DFT results

| crystal | case | method | remark | log10 of the ratio of the uptake rate on Ru(0001) to that on HfO₂ at 150 °C | log10 of the ratio of the uptake rate on Ru(0001) to that on HfO₂ at 250 °C |
|---|---|---|---|---|---|
| pristine Ru(0001) compared to a-HfO₂ with a surface OH density of 6.7 per nm² | initial uptake of tricarbonyl(trimethylenemethane)ruthenium after the inhibitor butylphosphonic acid (100 Pa; a full layer wherever it stays), precursor gas at 10 Pa | transition-state theory on r²SCAN+rVV10 (no better than guessing on published processes) | this method missed its lab check on sticking probabilities; first steps on ideal surfaces, not a film's selectivity; one patch of a glass that a learned potential made; this approach missed its lab check on selectivity; uptake on HfO2 may be too high; uptake on Ru(0001) is rough | -48.4 | -39.3 |